DFT results

[ωB97X-D3(BJ)] the gas-phase silylation Co(tmeda)Cl2 + SiHCl3 → Co(SiCl3)(tmeda)Cl + HCl, tmeda: tetramethylethylenediamine: Co-Cl distance (reacting bond in the first reactant) = 2.21 Å, Co-Cl Mayer bond order (reacting bond in the first reactant) = 0.85, Hirshfeld charge on the Co in the first reactant = 0.26 e, H-Si distance (reacting bond in the second reactant) = 1.47 Å, H-Si Mayer bond order (reacting bond in the second reactant) = 0.94
[ωB97X-D3(BJ)] gas-phase formation of Co(SiH₃)Cl and SiH₃Cl from CoCl₂ and Si₂H₆ by silylation: Co-Cl distance (reacting bond in the first reactant) = 2.09 Å, Co-Cl Mayer bond order (reacting bond in the first reactant) = 1.13, Hirshfeld charge on the Co in the first reactant = 0.44 e, Si-Si distance (reacting bond in the second reactant) = 2.33 Å, Si-Si Mayer bond order (reacting bond in the second reactant) = 0.95, Hirshfeld charge on the Si at the reaction site in the second reactant = 0.2 e